First-principles data

As2 Mg1 O8 Zn2 in P2$_{1}$/c was studied in r2SCAN, where its net magnetic moment μ equals 0.00 μB per atom.
As measured, Mn2TiO4 (β, Fd-3m) has a saturation moment per atom of 0.071 μB. Within r2SCAN+U, ordered inverse spinel Mn$_{2}$TiO$_{4}$ is found to have a net magnetic moment μ of 0.00 μB per atom.
Eu3 N4 O9 Si6 in P3 was studied in r2SCAN (remark: the magnetic order is undecided), where its net magnetic moment μ equals 0.95 μB per atom.
Within r2SCAN, Ca1 Pt1 Zn2 in Cmcm is found to have a net magnetic moment μ of 0.00 μB per atom.